DFT results

At the GGA-PBEsol level, aluminum-substituted ZrO2 in the ferroelectric o-phase (Pca21) with a cation doping level of 12.5%, a compensating vacancy concentration of 3.12% of O sites and sequential dopant filling of adjacent (001) cation layers (fully relaxed Zr28Al4O62 supercell, single-domain, x_1 along the long axis and x_3 along P, with P referenced to fluorite) (remark: not checked against measurements) shows a piezoelectric constant d33,f of a clamped film (along c) of -3.12 pm/V.

According to r²SCAN, polar orthorhombic (Pca21) HfO2 with La on 12.5% of the cation sites and Mo on 6.25% of the cation sites (stress-free, one quasi-random Hf26La4Mo2O64 cell, single domain, axis 1 the long one and 3 along the polarization as counted from fluorite) (remark: not checked against measurements) has a piezoelectric constant d33,f of a clamped film (along c) of -5.55 pm/V.

According to GGA-PBEsol, polar orthorhombic (Pca21) ZrO2 with Sn on 6.25% of the cation sites ((111) layer strained biaxially by 0%, random alloy modelled by a single Zr30Sn2O64 SQS, no domain walls, long axis as 1 and polarization direction as 3, fluorite taken as the nonpolar reference) (remark: not checked against measurements) has a piezoelectric constant d33,f of a clamped film (along its normal) of -2.59 pm/V.

At the HSE level, HfO2:(Sc,P) in the polar Pca2₁ phase, on 6.25% and 6.25% of cation sites respectively (stress-free, one Hf28Sc2P2O64 SQS, monodomain, 1 = long axis, 3 = polarization direction with fluorite as the nonpolar reference) (remark: not checked against measurements) shows a piezoelectric constant d33,f of a clamped film (along c) of -4.58 pm/V.